Calculated properties

Formula; System; Theory; Remark; Change in the cell's dipole moment on adsorption (positive if its positive end points outward) [e Å]; Zero-point correction to the adsorption energy [eV]; Harmonic entropy of adsorption (250 °C, 1 bar) [J/(mol K)]
amorphous Al2O3 with 7.2 OH per 100 Å² of surface; 1,2-ethanedithiol adsorbed, 1.11 nm² periodic slab model; r²SCAN+rVV10; "one patch of a glass that a learned potential made; the slab has a lower form"; 0.15; 0.06; -189
SiO2 (amorphous, Si-CH3 surface density 4.1/nm²); aniline adsorbed, 1.45 nm² periodic slab model; r²SCAN+rVV10; "one patch of a glass that a learned potential made; the slab may have a lower form"; -0.17; 0.03; -167